DFT results

Formula & System & Method & Remark & Result \\
\hline
reaction of [WO2(OH)2(H2O)2] with C2H6O2 in water to give [WO2(C2H5O2)(OH)(H2O)] and 2 H2O & ligand, in any protonation state: ethylene glycol & ωB97M-V/C-PCM//B3LYP-D4 with no outer waters & not checked against measurements, and ωB97M-V/SMD's mean absolute error on binding constants is 8.1 log units & log K value for the reaction at 25 °C 3.7 \\
CHCCH(ads) on CoSi2(110) with Co/Si termination & - & r2SCAN+rVV10//rev-vdW-DF2 & the same calculation in rev-vdW-DF2 missed its lab check & formation energy relative to CH4(g) and H2(g) 4.34 eV \\
amorphous form of Ga2O3 & O atom (bonded to 4 Ga at 1.84 to 2.15 Å), quenched sample no. 1, free of defects & HSE06 on r2SCAN geometries & such values missed their lab check; a learned potential made the glass; the sign means little, as η is near 1 & ¹⁷O quadrupole coupling C_Q (eQV_zz/h) 2.76 MHz \\
gaseous MgEtCl⁺ & doublet, cation of: chloro(ethyl)magnesium & ωB97X-D3(BJ) & - & energy of zero-point vibrations 1.715 eV \\
gas-phase reaction BiBr3 + H2O → BiBr2(OH) + HBr & - & transition-state theory on r2SCAN-D4//ωB97M-V & not checked against measurements; the saddle lies below the separated products; the barrier from the reactants' complex may be much higher & base-10 logarithm of the per-molecule reaction rate in s⁻¹ at 200 °C and p(co-reactant) = 100 Pa -1.9; base-10 logarithm of the per-molecule reaction rate in s⁻¹ at 300 °C and p(co-reactant) = 100 Pa -1.0; base-10 logarithm of the per-molecule reaction rate in s⁻¹ at 400 °C and p(co-reactant) = 100 Pa -0.4 \\
clean α-Al2O3(0001) & Hf atom (in C9H24HfN3; bonded to 3 N, and to 3 O of the surface) of the adsorbed product of the step Hf(NEtMe)4 → Hf(NEtMe)3* + NEtMe*, coverage 0.73 × 10¹⁴ cm⁻² & HSE06 ΔSCF on r2SCAN+rVV10 geometries & its lab check passed, but had no case like this; its calibration, in a metal, may not carry over; the product may have lower forms; less sure, as electrons probably drifted into a level that the hole pulls down; less sure for a transition metal in a compound & Hf 4f7/2 core-level binding energy (CLBE, from the surface's pre-adsorption vacuum level, aligned to one measured peak) 21.67 eV \\
gas-phase ion-pair formation e⁻ + ZnMe(SiMe3) → ZnMe⁻ + SiMe3⁺ + e⁻ & - & PBE0-D3(BJ)//ωB97X-D3(BJ) & not checked against measurements & 0 K thermochemical limit for the reaction 8.27 eV \\
the gas-phase dissociative ionization e⁻ + C2H5Br → C2H5 + Br⁺ + 2 e⁻ & parent molecule: bromoethane & CCSD(T)//ωB97X-D3(BJ) & - & 0 K thermochemical limit for the reaction 14.61 eV \\